DFT results

| formula | symmetry | case | functional | remark | result |
|---|---|---|---|---|---|
| monoclinic hafnium oxide | P21/c, no. 14 | vacant hafnium site paired with a tungsten substitutional on hafnium (VHf–WHf), charge -3, spin 1/2, about C1 symmetry, nucleus: W with 7 O at 1.81 to 2.31 Å, part of the defect and with the most spin | r2SCAN on HSE06 geometries | - | net unpaired spin inside the atomic Voronoi polyhedron 0.708 electrons |
| 3C-SiC | F-43m | Au on Si's site, 3C polytype, charge 0, spin 3/2, about Td symmetry, nucleus: Si with 4 C at 1.85 to 1.89 Å, 3.12 Å from the atom with the most spin, mean of 12 alike | HSE06 | - | net unpaired spin inside the atomic Voronoi polyhedron 0.017 electrons; atomic s spin population ρ_s (PAW sphere) -0.001 electrons; spin-up minus spin-down p occupation in the atom's PAW sphere -0.003 electrons; N_d↑ − N_d↓ in the atom's PAW sphere 0.010 electrons |
| diamond cubic silicon | - | hydrogen interstitial paired with substitutional sulfur (H_i–S_Si), charge 0, spin 1/2, about C3v symmetry, nucleus: Si with 4 Si at 2.35 to 2.36 Å, 3.86 Å from the atom with the most spin, mean of 3 alike | PBEsol on HSE06 geometries | the cell is far too small for this state | net unpaired spin inside the atomic Voronoi polyhedron 0.009 electrons |
| A-lanthanum oxide | - | silicon substitutional on lanthanum paired with a nitrogen substitutional on oxygen (SiLa–NO), charge +3, spin 1/2, on the O site with 4 La at a mean 2.39 Å, about C1 symmetry, nucleus: Si with 3 O at 1.63 to 1.64 Å and 1 N at 1.82 Å, part of the defect, 1.82 Å from the atom with the most spin | r2SCAN on HSE06 geometries | - | net unpaired spin inside the atomic Voronoi polyhedron 0.004 electrons |